Calculations on an In atom (bonded to 5 O; 3.24 Å from the defect) at an O vacancy holding one H (charge +1; as H on metal; the missing O was bonded to 1 In and 2 Ga; nearest metals Ga at 1.8 Å, Ga at 2.0 Å, In at 2.5 Å, In at 3.2 Å and Zn at 3.2 Å) in amorphous InGaZnO₄ generated with a cooling rate of 270 K/ps with LAK on r²SCAN geometries (remark: such values missed their lab check, which had only other elements; a learned potential made the glass; includes a lasting rearrangement of the glass) yield a ¹¹⁵In nuclear quadrupole coupling constant (C_Q) of 306 MHz.